Compound  Symmetry  Case  Theory  Remark  Result
ordered Mg0.625Zn0.375O  P2/m  neutral vacancy on the oxygen sublattice (site 2 of 4), 32-atom supercell, referenced to the pure elements  vdW-DF2  doubtful: it includes the strain energy of another functional's geometry  ΔE_f 5.74 eV
CaPdAuAg  I-4m2  -  HSE06  -  N(E) within ~0.2 eV of E_F 0.221 states/eV per atom; average Fermi velocity 10.43 10⁵ m/s